Computed values

Task: estimate the DFT-HSE06 result for In_Si near the a-SiO$_2$/a-InGaZnO$_4$ interface (5.5 Å deep in the a-SiO$_2$ layer measured from interface 1, bonded to 4 O) (remark: one site in one model; this method missed its lab check).
Answer: transition level above valence band of amorphous InGaZnO4 (0/-1) 0.93 eV, transition level below conduction band of amorphous InGaZnO4 (0/-1) 1.70 eV, transition level above valence band of amorphous SiO2 (0/-1) 1.67 eV and transition level below conduction band of amorphous SiO2 (0/-1) 5.80 eV